Computed values

Q: What does HSE06 give for čejkaite (sodium uranyl tricarbonate) [Cc]?
A: The computed min. direct gap is 4.41 eV, the mass per unit volume is 3.69 g/cc and the decomposition energy (negative if stable) is -53 meV per atom.
In the lab, Na4UO2(CO3)3 (čejkaite) shows a density of 3.766 g/cm³ (X-ray density).

Q: What does r²SCAN give for Sr2AlS3 [P2/c]?
A: The computed min. direct gap is 1.48 eV.